Calculations on the cobalt platinum nickel silicide CoPtNiSi3 (No. 160) with HSE06 yield an electronic density of states near the Fermi level (within about 0.2 eV) of 0.367 states/eV per atom.
Calculations on the palladium boride PdB (No. 63) with PBEsol yield an electronic density of states near the Fermi level (within about 0.2 eV) of 0.331 states/eV per atom, an avg. Fermi velocity vF of 5.565 10⁵ m/s, a Hill-averaged shear modulus GH of 70.41 GPa, a modulus of elasticity (Hill average) of 192.5 GPa, a Poisson's ratio (Voigt–Reuss–Hill average) of 0.367 and a longitudinal sound velocity vl (polycrystalline) of 5.910 km/s.